{"formula": "Ruddlesden-Popper Ba2ZrO4", "case": "Ag_Zr defect, 1/5 substitution", "xc": "revPBE0", "calculated widest gap near the Fermi level [eV]": 2.769, "calculated gap between filled and empty levels [eV]": 2.538, "net spin moment of the cell [μB]": 1, "largest spin moment on one atom [μB]": 0.382}
{"formula": "germanium carbide", "sg": "No. 156", "case": "Sb_Ge defect (site 5 of 5), doped with 20% antimony", "xc": "r²SCAN", "calculated widest gap near the Fermi level [eV]": 0.744, "calculated gap between filled and empty levels [eV]": 0.744}
{"formula": "Ga7N2P3As2", "sg": "P1", "xc": "HSE06", "calculated widest gap near the Fermi level [eV]": 0.732, "calculated gap between filled and empty levels [eV]": 0.732}
{"formula": "monoclinic hafnia", "sg": "No. 14", "xc": "DD-r²SCANH", "calculated widest gap near the Fermi level [eV]": 6.541, "calculated gap between filled and empty levels [eV]": 6.541, "experimental value": "band gap = 5.7 eV (monoclinic)"}
{"formula": "Ba2LaTaO6", "sg": "No. 148", "xc": "DD-r²SCANH", "calculated widest gap near the Fermi level [eV]": 6.099, "calculated gap between filled and empty levels [eV]": 6.099}
{"formula": "Bi2Se3O10", "sg": "No. 15", "case": "As_O defect (site 4 of 5), 1/20 substitution", "xc": "HSE06", "calculated widest gap near the Fermi level [eV]": 1.778, "calculated gap between filled and empty levels [eV]": 1.778, "net spin moment of the cell [μB]": 1}
{"formula": "Zn2SiO4", "sg": "I-42d", "case": "Te substituting for Si, 1 in 4", "xc": "GW (G0W0 from r²SCAN)", "calculated widest gap near the Fermi level [eV]": 3.968, "calculated gap between filled and empty levels [eV]": 3.968, "experimental value": "undoped Zn2SiO4 (willemite, R-3): band gap = 5.4 eV"}
{"formula": "Cs2LaLuS4", "sg": "P-3m1", "case": "neutral H interstitial, 32-atom cell", "xc": "HSE06", "calculated widest gap near the Fermi level [eV]": 1.542, "calculated gap between filled and empty levels [eV]": 0.620, "net spin moment of the cell [μB]": 1, "largest spin moment on one atom [μB]": 0.154}